Computed values

When WV3N4 (tungsten vanadium nitride) (P3m1, #156) is calculated with DFT-HSE06 (remark: without LO-TO splitting), the top zone-centre optical mode is 807 cm-1.
When Al5PSb4 (I-4, #82) (+2.4% equibiaxial strain in (001)) is calculated with DD-PBE0, the computed band gap E_g is 1.4 eV.
When MgRh2O6 (P-31m) is calculated with DFT-r2SCAN, the density of electronic states g(E) within roughly 0.2 eV on either side of the Fermi level is 0.875 states/eV per atom, the VRH shear modulus G is 67.69 GPa, the VRH-averaged elastic modulus E is 173.9 GPa, the stiffness matrix element C11 is 252.9 GPa, the stiffness matrix element C12 is 109.0 GPa and the stiffness matrix element C13 is 95.27 GPa.
We ran HSE06+D3(BJ) on HfZrPtS6 (hafnium zirconium platinum sulfide) (P3m1, #156) and found that its volume is 20 Å³/atom.